Simulation summary

Within DFT-PBEsol, monoclinic niobium tungsten carbide (Nb4W2C5) (C2, monoclinic) is found to have a bulk modulus B of 277 GPa.

Within DFT-r2SCAN, Zr2NbSb (P4/mmm) is found to have a bulk modulus B of 125 GPa.

tetragonal Ti-Au-Al compound TiAuAl2 (P4/mmm, tetragonal) was studied in HISS, where its bulk modulus B equals 142 GPa.

Within DFT-PBEsol, trigonal Yb6O6Se2S (P-31m, trigonal) is found to have a bulk modulus B of 134 GPa.